PdAu6In2 (C2/m) by SevenNet-l3i5 (machine-learned potential) => shear modulus (Hill average) 7.46 GPa, Young's modulus (Hill average) 21.91 GPa, Poisson's ratio (Hill average) 0.468, longitudinal speed of sound in a polycrystal 2.879 km/s, transverse speed of sound in a polycrystal 0.704 km/s, elastic Debye temperature 90.31 K
CaSnN2 (R-3m, no. 166) by r²SCAN => shear modulus (Hill average) 103.2 GPa, Young's modulus (Hill average) 254.1 GPa, elastic constant C11 311.9 GPa, elastic constant C12 100.1 GPa, elastic constant C13 72.04 GPa, elastic constant C33 308.6 GPa